Computed values

SnPd14Ti in P4/mmm, no. 123, neutral palladium vacancy (site 4 of 5), 32-atom supercell, referenced to the pure elements / SevenNet-0 (machine-learned potential) / defect formation energy 0.8 eV
Pt2Pd2Sn in C2/m, (001) surface, 13.3 Å film / HSE06 (remark: doubtful: it includes the strain energy of another functional's geometry) / surface energy σ 1.8 J/m^2
Co2TiP2 in P-3m1, no. 164, iron substitutional on cobalt, 8.33% Fe-doped / PBEsol / D(E) averaged from about 0.4 eV below to about 0.4 eV above E_F 0.744 states/eV per atom
AgCuLi10O8 in C2/m, no. 12 / N12-SX (remark: doubtful: it includes the strain energy of another functional's geometry) / excess enthalpy over a mechanical mixture of C2/m Li5CuO4 and C2/m Li5AgO4 3.063 meV per atom